First-principles data

Calculations on the (010) surface of ordered Zr0.5Ti0.5PtSi in Pmc21, No. 26 (t_film = 7.4 Å) with rev-vdW-DF2 (remark: doubtful: it includes the strain energy of another functional's geometry) yield a surface energy of 2.45 J/m2.
With r²SCAN, we obtain for the point defect P_N in FeCo2InN in P4/mmm, No. 123 (site fraction 1/6) (remark: doubtful) a substitution energy of 0.51 eV.
With PBEsol, we obtain for a neutral Ru-on-Ni antisite in RuPt2NiAl4 in I4/mmm (32-atom cell) a density of states within about 0.4 eV of the Fermi level of 0.308 states/eV per atom.
Calculations on Cu14ZnSn in Amm2, No. 38 with r²SCAN yield a density of states within about 0.4 eV of the Fermi level of 0.293 states/eV per atom.
With HSE06, we obtain for La substituting for Y in MgY2Ni9 in C2/m (1 in 6) (remark: doubtful) a substitution energy of -0.26 eV.
Calculations on the neutral point defect V_Au (site 4 of 5) in CrAu12In3 in P4/mmm, No. 123 (32-atom host supercell, chemical potentials taken from the elemental phases) with r2SCAN+rVV10 (remark: doubtful: it includes the strain energy of another functional's geometry) yield a defect formation energy of 0.72 eV.
With PET-OMAD-S (machine-learned potential), we obtain for the neutral point defect Sc_Ga (10-fold site) in ScPt2Ga7 in I4/mmm, No. 139 (30-atom host supercell, chemical potentials taken from the elemental phases) a defect formation energy of -1.28 eV.
Calculations on the point defect Cr_Sn in L12 Ni3Sn (site fraction 1/8) with r²SCAN yield a lattice constant a of 3.670 Å, a mean distance from the doped site to its 12 nearest neighbours of 2.536 Å and a change in volume per atom of -1.499 %.